Calculated properties

binary-encounter-Bethe (BEB) theory on Hartree-Fock orbitals with an ωB97M-V threshold run on gaseous MnF2, name: manganese difluoride (remark: not checked against measurements; Hartree-Fock's electronic state may differ from DFT's) finished: peak total electron-impact ionisation cross-section = 5.00 Å², electron ionization (EI) cross-section peak energy = 122 eV
binary-encounter-Bethe (BEB) theory on Hartree-Fock orbitals with an ωB97M-V threshold run on gaseous BH(OEt), name: ethoxohydridoboron (remark: not checked against measurements) finished: peak total electron-impact ionisation cross-section = 8.86 Å², electron ionization (EI) cross-section peak energy = 78 eV
binary-encounter-Bethe (BEB) theory on Hartree-Fock orbitals with an ωB97M-V threshold run on gaseous W(CO)(NO), name: carbonyl(nitrosyl)tungsten (remark: not checked against measurements; Hartree-Fock's electronic state may differ from DFT's) finished: peak total electron-impact ionisation cross-section = 10.9 Å², electron ionization (EI) cross-section peak energy = 82 eV
binary-encounter-Bethe (BEB) theory on Hartree-Fock orbitals with an ωB97M-V threshold run on gaseous AlH, name: aluminium monohydride (remark: not checked against measurements) finished: peak total electron-impact ionisation cross-section = 4.96 Å², electron ionization (EI) cross-section peak energy = 42 eV
binary-encounter-Bethe (BEB) theory on Hartree-Fock orbitals with an ωB97M-V threshold run on gaseous MoMeCl, name: chloro(methyl)molybdenum (remark: not checked against measurements; Hartree-Fock's electronic state may differ from DFT's) finished: peak total electron-impact ionisation cross-section = 11.6 Å², electron ionization (EI) cross-section peak energy = 69 eV
binary-encounter-Bethe (BEB) theory on Hartree-Fock orbitals with an ωB97M-V threshold run on gaseous [LiBr]2, name: lithium bromide dimer (remark: not checked against measurements) finished: peak total electron-impact ionisation cross-section = 11.9 Å², electron ionization (EI) cross-section peak energy = 55 eV
binary-encounter-Bethe (BEB) theory on Hartree-Fock orbitals with an ωB97M-V threshold run on gaseous SiF2(NiPr2), name: (diisopropylamido)difluorosilicon (remark: not checked against measurements) finished: peak total electron-impact ionisation cross-section = 21.2 Å², electron ionization (EI) cross-section peak energy = 83 eV
binary-encounter-Bethe (BEB) theory on Hartree-Fock orbitals with an ωB97M-V threshold run on gaseous Hf(OMe)4(NCMe), name: (acetonitrile)tetramethoxohafnium (remark: not checked against measurements; Hartree-Fock's electronic state may differ from DFT's) finished: peak total electron-impact ionisation cross-section = 27.8 Å², electron ionization (EI) cross-section peak energy = 84 eV
binary-encounter-Bethe (BEB) theory on Hartree-Fock orbitals with an ωB97M-V threshold run on gaseous PbH4, name: lead tetrahydride (remark: not checked against measurements; too low, as an outer core shell is left out) finished: peak total electron-impact ionisation cross-section = 6.53 Å², electron ionization (EI) cross-section peak energy = 52 eV
binary-encounter-Bethe (BEB) theory on Hartree-Fock orbitals with an ωB97M-V threshold run on gaseous CoBr(CO), name: bromo(carbonyl)cobalt (remark: not checked against measurements; Hartree-Fock's electronic state may differ from DFT's) finished: peak total electron-impact ionisation cross-section = 9.69 Å², electron ionization (EI) cross-section peak energy = 80 eV
binary-encounter-Bethe (BEB) theory on Hartree-Fock orbitals with an ωB97M-V threshold run on gaseous GaF(NH2), name: amidofluorogallium (remark: not checked against measurements) finished: peak total electron-impact ionisation cross-section = 6.18 Å², electron ionization (EI) cross-section peak energy = 92 eV
binary-encounter-Bethe (BEB) theory on Hartree-Fock orbitals with an ωB97M-V threshold run on gaseous Al(SH)2, name: bis(sulfanyl)aluminium (remark: not checked against measurements) finished: peak total electron-impact ionisation cross-section = 11.4 Å², electron ionization (EI) cross-section peak energy = 57 eV